{"formula": "amorphous Ga2O3", "case": "Ga atom (bonded to 5 O at 1.83 to 2.28 Å), defect-free, quenched sample 2", "xc": "HSE06 on r2SCAN geometries", "remark": "such values missed their lab check; a learned potential made the glass", "quadrupole coupling C_Q of ⁷¹Ga [MHz]": -15.7}
{"formula": "layered hexagonal (held flat) Al0.67Sc0.33N with La on 16.7% of the cation sites", "case": "stress-free, one quasi-random Al24Sc16La8N48 cell", "xc": "GGA-PBEsol", "remark": "not checked against measurements", "lattice constant a [Å]": 3.619, "lattice constant c [Å]": 4.470}
{"formula": "cubic RuAl", "sg": "Pm3̄m, #221", "case": "randomly placed Al atoms on Ru sites, Ru-site fraction 6%, overall site fraction 2.8/100", "xc": "GGA-PBEsol", "shortest distance from Ru to the nearest Ru [Å]": 2.90, "shortest distance from Ru to the nearest Al [Å]": 2.46, "shortest distance from Al to the nearest Al [Å]": 2.60}
{"formula": "theta-Al2O3", "sg": "C2/m", "case": "Mg migration by the interstitial mechanism, path: the lowest for long-range travel along one line, charge +2", "xc": "r²SCAN", "remark": "not checked against measurements", "migration barrier [eV]": 0.51}